Computed values

Formula  Symmetry  Functional  Remark  Enthalpy of mixing ΔH_mix from the I41md end members NbBi and TaBi [meV per atom]
TaNbBi2  Pc  WC  doubtful: it includes the strain energy of another functional's geometry  -2.629